Calculated properties

## 3C-SiC, Be_Si center, charge -1, 1 unpaired electron, no free-carrier scattering, 1e20 defects/cm³
HSE06 (partly with r2SCAN force constants) + T-matrix and Boltzmann transport results
remark: the same calculation in r2SCAN missed its lab check on dopants that give free carriers; the defect's scattering is probably a little low; leaves out scattering by the defect's spin or reorientation; from a small supercell, whose images affect the defect strongly
mean phonon-defect scattering rate (2 THz): 0.23 ns⁻¹
mean phonon-defect scattering rate (3 THz): 1.2 ns⁻¹
mean phonon-defect scattering rate (4 THz): 4.0 ns⁻¹
mean phonon-defect scattering rate (6 THz): 23 ns⁻¹
mean phonon-defect scattering rate (8 THz): 65 ns⁻¹
mean phonon-defect scattering rate (12 THz): 100 ns⁻¹

## zincblende GaAs (No. 216), vacancy on the As sublattice, charge +3, no free-carrier scattering, 1e20 defects/cm³
PBEsol (partly with r2SCAN force constants) + T-matrix and Boltzmann transport results
remark: the same calculation in r2SCAN missed its lab check on dopants that give free carriers; the defect's scattering is probably a little low; a lower structure may have been missed; this charge state may not be the stable one
mean phonon-defect scattering rate (0.5 THz): 0.43 ns⁻¹
mean phonon-defect scattering rate (1 THz): 9.2 ns⁻¹
mean phonon-defect scattering rate (1.5 THz): 77 ns⁻¹
mean phonon-defect scattering rate (2 THz): 120 ns⁻¹
mean phonon-defect scattering rate (3 THz): 110 ns⁻¹
mean phonon-defect scattering rate (4 THz): 26 ns⁻¹

## beta-Ga2O3 (C2/m), Se on O's site, threefold (two octahedral Ga neighbors) O site, neutral, 1e20 defects/cm³
HSE06 (partly with r2SCAN force constants) + T-matrix and Boltzmann transport results
remark: the same calculation in r2SCAN missed its lab check
mean phonon-defect scattering rate (1.5 THz): 1.5 ns⁻¹
mean phonon-defect scattering rate (2 THz): 7.8 ns⁻¹
mean phonon-defect scattering rate (3 THz): 48 ns⁻¹
mean phonon-defect scattering rate (4 THz): 110 ns⁻¹
mean phonon-defect scattering rate (6 THz): 83 ns⁻¹

## sapphire (Al2O3), W_Al center, charge +3, no free-carrier scattering, 1e20 defects/cm³
PBEsol (partly with r2SCAN force constants) + T-matrix and Boltzmann transport results
remark: the same calculation in r2SCAN missed its lab check on dopants that give free carriers; the defect's scattering is probably a little low
mean phonon-defect scattering rate (2 THz): 8.9 ns⁻¹
mean phonon-defect scattering rate (3 THz): 310 ns⁻¹
mean phonon-defect scattering rate (4 THz): 350 ns⁻¹
mean phonon-defect scattering rate (6 THz): 180 ns⁻¹
mean phonon-defect scattering rate (8 THz): 220 ns⁻¹
mean phonon-defect scattering rate (12 THz): 210 ns⁻¹

## cubic BAs (F-43m), Mg on B's site, charge -1, no free-carrier scattering, 1e20 defects/cm³
PBEsol (partly with r2SCAN force constants) + T-matrix and Boltzmann transport results
remark: the same calculation in r2SCAN missed its lab check on dopants that give free carriers
mean phonon-defect scattering rate (1.5 THz): 0.89 ns⁻¹
mean phonon-defect scattering rate (2 THz): 4.0 ns⁻¹
mean phonon-defect scattering rate (3 THz): 230 ns⁻¹
mean phonon-defect scattering rate (4 THz): 120 ns⁻¹
mean phonon-defect scattering rate (6 THz): 71 ns⁻¹
mean phonon-defect scattering rate (8 THz): 56 ns⁻¹

## cubic diamond (C), Hf_C center, neutral, 1e20 defects/cm³
HSE06 (partly with r2SCAN force constants) + T-matrix and Boltzmann transport results
remark: the same calculation in r2SCAN missed its lab check; from a small supercell, whose images affect the defect strongly
mean phonon-defect scattering rate (4 THz): 560 ns⁻¹
mean phonon-defect scattering rate (6 THz): 930 ns⁻¹
mean phonon-defect scattering rate (8 THz): 93 ns⁻¹
mean phonon-defect scattering rate (12 THz): 74 ns⁻¹
mean phonon-defect scattering rate (16 THz): 150 ns⁻¹
mean phonon-defect scattering rate (24 THz): 150 ns⁻¹

## w-AlN, Zn_i center, charge +2, no free-carrier scattering, 1e20 defects/cm³
HSE06 (partly with r2SCAN force constants) + T-matrix and Boltzmann transport results
remark: the same calculation in r2SCAN missed its lab check on dopants that give free carriers; the defect's scattering is probably a little low
mean phonon-defect scattering rate (2 THz): 2.2 ns⁻¹
mean phonon-defect scattering rate (3 THz): 220 ns⁻¹
mean phonon-defect scattering rate (4 THz): 170 ns⁻¹
mean phonon-defect scattering rate (6 THz): 93 ns⁻¹
mean phonon-defect scattering rate (8 THz): 140 ns⁻¹
mean phonon-defect scattering rate (12 THz): 190 ns⁻¹

## c-Si, Cr_Si center, neutral, 2 unpaired electrons, 1e20 defects/cm³
PBEsol (partly with r2SCAN force constants) + T-matrix and Boltzmann transport results
remark: the same calculation in r2SCAN missed its lab check; leaves out scattering by the defect's spin or reorientation; from a small supercell, whose images affect the defect strongly
mean phonon-defect scattering rate (1 THz): 0.28 ns⁻¹
mean phonon-defect scattering rate (1.5 THz): 1.8 ns⁻¹
mean phonon-defect scattering rate (2 THz): 9.7 ns⁻¹
mean phonon-defect scattering rate (3 THz): 140 ns⁻¹
mean phonon-defect scattering rate (4 THz): 130 ns⁻¹
mean phonon-defect scattering rate (6 THz): 99 ns⁻¹

## beta-Si3N4 (P63/m), Pt on Si's site, charge -4, Pt relaxed off the site, no free-carrier scattering, 1e20 defects/cm³
HSE06 (partly with r2SCAN force constants) + T-matrix and Boltzmann transport results
remark: the same calculation in r2SCAN missed its lab check on dopants that give free carriers; the defect's scattering is probably a little low; this method makes the pure crystal's conductivity far too high
mean phonon-defect scattering rate (2 THz): 57 ns⁻¹
mean phonon-defect scattering rate (3 THz): 330 ns⁻¹
mean phonon-defect scattering rate (4 THz): 340 ns⁻¹
mean phonon-defect scattering rate (6 THz): 180 ns⁻¹
mean phonon-defect scattering rate (8 THz): 240 ns⁻¹
mean phonon-defect scattering rate (12 THz): 250 ns⁻¹

## Al1 Sb1 (No. 216), Ga_Al center, neutral, 1e20 defects/cm³
PBEsol (partly with r2SCAN force constants) + T-matrix and Boltzmann transport results
remark: the same calculation in r2SCAN missed its lab check
mean phonon-defect scattering rate (0.5 THz): 0.012 ns⁻¹
mean phonon-defect scattering rate (1 THz): 0.32 ns⁻¹
mean phonon-defect scattering rate (1.5 THz): 8.0 ns⁻¹
mean phonon-defect scattering rate (2 THz): 12 ns⁻¹
mean phonon-defect scattering rate (3 THz): 2.7 ns⁻¹

## cubic GaP, Ge_Ga center, charge +1, no free-carrier scattering, 1e20 defects/cm³
r2SCAN + T-matrix and Boltzmann transport results
remark: this method missed its lab check on dopants that give free carriers; the defect's scattering is probably a little low
mean phonon-defect scattering rate (0.5 THz): 0.00053 ns⁻¹
mean phonon-defect scattering rate (1 THz): 0.0086 ns⁻¹
mean phonon-defect scattering rate (1.5 THz): 0.046 ns⁻¹
mean phonon-defect scattering rate (2 THz): 0.24 ns⁻¹
mean phonon-defect scattering rate (3 THz): 6.1 ns⁻¹

## zinc-blende InP (F-43m), O on P's site, charge -1, no free-carrier scattering, 1e20 defects/cm³
r2SCAN + T-matrix and Boltzmann transport results
remark: this method missed its lab check on dopants that give free carriers; the defect's scattering is probably a little low
mean phonon-defect scattering rate (0.5 THz): 0.094 ns⁻¹
mean phonon-defect scattering rate (1 THz): 2.5 ns⁻¹
mean phonon-defect scattering rate (1.5 THz): 42 ns⁻¹
mean phonon-defect scattering rate (2 THz): 64 ns⁻¹
mean phonon-defect scattering rate (3 THz): 41 ns⁻¹